Computed values

Li3BiSe4 (space group #65) | HSEsol | calculated electronic band gap 0.0 eV